Ga2Al2NSb3 in P-4m2 by MACE-MPA-0 (machine-learned potential) (remark: doubtful: it relaxed to a cell whose proportions differ from the given one's by over 8%) -> lowest zone-centre optic mode frequency (negative when imaginary) 45.69 cm^-1
WO3 in Pm-3m, -3% [110] uniaxial strain, lateral dimensions fixed by r2SCAN -> lowest zone-centre optic mode frequency (negative when imaginary) -301.5 cm^-1
Ta2V3CN4 in Amm2 by PET-OMat-S (machine-learned potential) -> lowest zone-centre optic mode frequency (negative when imaginary) 117.1 cm^-1
Lu3Si2F in P-4m2 by PET-MAD-S 1.6 (machine-learned potential) (remark: doubtful: it relaxed to a cell whose proportions differ from the given one's by over 8%) -> lowest zone-centre optic mode frequency (negative when imaginary) 57.44 cm^-1
OsMg2H6 in Fm-3m by PBEsol -> lowest zone-centre optic mode frequency (negative when imaginary) 180.6 cm^-1, average ε∞ 5.216, n_avg (long-wavelength limit, mean over directions) 2.284, double refraction (ne − no) 0.000
dolomite-type CdMgC2O6, [1-100], [0001] shear strain component = +5.4% by PBE -> lowest zone-centre optic mode frequency (negative when imaginary) 119.3 cm^-1, average ε∞ 3.066, n_avg (long-wavelength limit, mean over directions) 1.751
AlGa2SbAs2 in I-4m2 by PET-OMAD-S (machine-learned potential) -> lowest zone-centre optic mode frequency (negative when imaginary) 60.77 cm^-1
SnCdAg2 in P3m1 by PBE -> lowest zone-centre optic mode frequency (negative when imaginary) 29.17 cm^-1
layered CoLiO2 in R-3m by BLYP -> lowest zone-centre optic mode frequency (negative when imaginary) 183.1 cm^-1
LaOBiSe2 in P4/nmm, lattice parameters set to LaOBiS2 values by PBE+D3(BJ) -> lowest zone-centre optic mode frequency (negative when imaginary) 24.42 cm^-1
Ga2TeSe, free-standing 2D crystal, uniaxially strained in-plane by +2%, normal to a shortest lattice vector, remaining dimensions unchanged by r2SCAN -> lowest zone-centre optic mode frequency (negative when imaginary) 48.80 cm^-1
LiNa3I4 in P-43m by vdW-DF -> lowest zone-centre optic mode frequency (negative when imaginary) 40.31 cm^-1
SiGeC2 in P-6m2, -2.25% biaxial (10-10) strain at constant perpendicular cell length by rev-vdW-DF2 -> lowest zone-centre optic mode frequency (negative when imaginary) 44.92 cm^-1
perovskite-type Rh3LaB by PBEsol -> lowest zone-centre optic mode frequency (negative when imaginary) 97.34 cm^-1
Nb3Zn in Pmm2 by PBE -> lowest zone-centre optic mode frequency (negative when imaginary) -114.3 cm^-1
AlGaSb2 in R3m by PBE -> lowest zone-centre optic mode frequency (negative when imaginary) 46.38 cm^-1
V4GeSn3 in Cm by MACE-MPA-0 (machine-learned potential) -> lowest zone-centre optic mode frequency (negative when imaginary) -35.96 cm^-1
MnNiY2O6 in P-6m2 by MACE-MPA-0 (machine-learned potential) -> lowest zone-centre optic mode frequency (negative when imaginary) 95.74 cm^-1
ZrHfN in Pmn21 by PET-OMAD-S (machine-learned potential) -> lowest zone-centre optic mode frequency (negative when imaginary) 110.1 cm^-1
beta-InSe by r2SCAN+D3(BJ)-ATM -> lowest zone-centre optic mode frequency (negative when imaginary) 16.18 cm^-1
Pb2SnHfO6 in P4mm by SevenNet-l3i5 (machine-learned potential) -> lowest zone-centre optic mode frequency (negative when imaginary) -72.61 cm^-1
Sr2CsAsCl2 in P-6m2 by PBEsol -> lowest zone-centre optic mode frequency (negative when imaginary) 33.96 cm^-1
S in P3121 by PBE -> lowest zone-centre optic mode frequency (negative when imaginary) 47.86 cm^-1
NbAs in I41md, +3.6% [001] uniaxial strain by PBEsol (remark: doubtful: the k-mesh, or the interpolation on it, may be too coarse) -> lowest zone-centre optic mode frequency (negative when imaginary) 145.1 cm^-1
GaAlN2 in P3m1, -2.25% uniaxial strain along [0001] by PBE -> lowest zone-centre optic mode frequency (negative when imaginary) 184.2 cm^-1
HgCdS2 in P-4m2, [110], [001] shear strain component = +4.5% by PBE+D3(BJ) -> lowest zone-centre optic mode frequency (negative when imaginary) 30.09 cm^-1
YCuOS in Pmm2 by MACE-MPA-0 (machine-learned potential) -> lowest zone-centre optic mode frequency (negative when imaginary) 93.91 cm^-1
CoFe3B4 in Pm by PET-OMat-S (machine-learned potential) -> lowest zone-centre optic mode frequency (negative when imaginary) 195.9 cm^-1
Ni5Pd3Si8 in Cm by PET-OMat-S (machine-learned potential) -> lowest zone-centre optic mode frequency (negative when imaginary) 94.79 cm^-1
wurtzite CdTe, ε_biax = +1.6% in the (0001) plane by Stillinger-Weber (force field) -> lowest zone-centre optic mode frequency (negative when imaginary) 47.47 cm^-1
InCu2AlO4 in P-3m1, ε_biax = -0.8% in the (0001) plane by PBEsol -> lowest zone-centre optic mode frequency (negative when imaginary) 49.00 cm^-1
SnGeC6 in P-42m by GFN1-xTB (tight binding) -> lowest zone-centre optic mode frequency (negative when imaginary) 213.5 cm^-1